| crystal | space group | system | theory | remark | result | measured |
|---|---|---|---|---|---|---|
| chalcopyrite silver indium diselenide | I-42d | - | r2SCAN+rVV10 | - | net spin moment 0.00 μ_B/atom | - |
| BaLuF<sub>5</sub> (barium lutetium fluoride) | P4/nbm | - | r²SCAN | - | density 7.01 g/cm³; formation energy ΔE<sub>cp</sub> relative to the most competing phases 28 meV/atom; crystal binding energy relative to isolated atoms 5.85 eV atom⁻¹ | - |
| Ar2LuInF6 | Fm-3m | - | HSE | - | calculated minimum vertical gap between the valence and conduction bands 7.77 eV | - |
| intermetallic LiSnBi | F-43m | - | r²SCAN | - | density 7.19 g/cm³; crystal binding energy relative to isolated atoms 2.54 eV atom⁻¹; total DOS at the Fermi energy 0.11 per eV per atom | - |
| Bi<sub>3</sub>InTe<sub>6</sub> (bismuth indium telluride) | R3m | - | r2SCAN+rVV10 | - | calculated E<sub>g</sub> 0.28 eV | - |
| LaMgBeH<sub>7</sub> (lanthanum magnesium beryllium hydride) | P1 | - | r2SCANh | - | volume 10.2 Å³ per atom | - |
| Cd1 Ni4 Sm1 | F-43m, no. 216 | - | GGA-PBEsol | 4f levels left out | calculated E<sub>g</sub> 0.00 eV | - |
| NaCa<sub>2</sub>P (sodium calcium phosphide) | R-3m | - | HSE | - | net spin moment 0.00 μ_B/atom | - |
| orthorhombic lanthanum disulfide | - | - | r²SCAN | - | formation enthalpy -2.15 eV atom⁻¹ | LaS2 (phase not stated): formation enthalpy = -148.3 kcal/mol (298 K) |
| Ni2HfTe2 | P21/m | - | r²SCAN | - | volume 22.1 Å³ per atom | - |
| RbBiSnSe3 | R3m | - | r2SCAN+rVV10 | - | density 5.93 g/cm³; crystal binding energy relative to isolated atoms 3.23 eV atom⁻¹ | - |
| VReCl<sub>6</sub> (vanadium rhenium chloride) | R3 | transition: Néel | r2SCAN linear response, mean field | - | T_N^MFA (linear response) 530 K | - |
| intermetallic LuNi<sub>4</sub>Bi | F-43m | - | r²SCAN | - | density 11.71 g/cm³; formation energy ΔE<sub>cp</sub> relative to the most competing phases 143 meV/atom; crystal binding energy relative to isolated atoms 4.41 eV atom⁻¹; total DOS at the Fermi energy 1.11 per eV per atom | - |
| intermetallic Cs<sub>2</sub>Au<sub>2</sub>Bi | C2/c | - | HSE | - | calculated minimum vertical gap between the valence and conduction bands 1.89 eV | - |
| BaSrIrH5 | Imm2 | - | r²SCAN | - | formation enthalpy -0.67 eV atom⁻¹ | - |
| K<sub>2</sub>Lu<sub>2</sub>Pb<sub>2</sub>F (potassium lutetium lead fluoride) | I4/mmm | - | r²SCAN | - | volume 31.2 Å³ per atom | - |